First-principles data

KGeF3, (100)-oriented slab, film thickness ~14 Å, plane indexed on the ordered lattice, Rb replacing the outermost K atoms by GGA-PBEsol => ionization potential (IP) 4.89 eV
Mg2Cr2O7(110) surface in C2/m, 14.8 Å thin film by HSEsol (remark: doubtful: the cells may be in different spin or electronic states, so their differences needn't come from the stated change) => ionization potential (IP) 5.94 eV
Sr2CdTeO6(010) surface in C2/m, 8.6 Å thin film by GGA-PBEsol => ionization potential (IP) 6.14 eV
ZnWN2(11-20) surface in P6_3/mmc, 7.2 Å thin film by mBEEF => ionization potential (IP) 3.96 eV